Simulation summary

PBE+D3 predicts that rhombohedral GaInO3 (R3c) (+4.5% uniaxial strain along [0001], other dimensions held) has a calculated E_gap of 1.42 eV. Measurements on unstrained GaInO3 (β-Ga2O3 type, C2/m) find a band gap of 3.3 eV (approximate). PBEsol gives cubic hafnium oxide a ΔE relative to P21/c of 69.46 meV/atom.